First-principles data

Calculations on a neutral vacancy on the O sublattice in strontium aluminum oxide Sr3AlO [Pm-3m] (40-atom simulation cell) with optB88-vdW yield an electronic density of states near the Fermi level (within about 0.4 eV) of 0.729 states/eV per atom.
Calculations on FeGeScSiZr [Cm] with HSE12s yield an electronic density of states near the Fermi level (within about 0.4 eV) of 0.452 states/eV per atom and a mixing energy relative to ScZrFeGe2 and ScZrFeSi2 in the C2/m structure of 0.512 meV atom⁻¹.
With PBEsol, we obtain for intermetallic Pt5Al [P-62m] a ΔHf of -0.39 eV atom⁻¹.
With r²SCAN, we obtain for Ca incorporated on the Na sublattice (12-fold site) in Ge3Na2P3 [P-1] (on 1 of 8 sublattice sites) a substitution energy E_sub of -0.23 eV.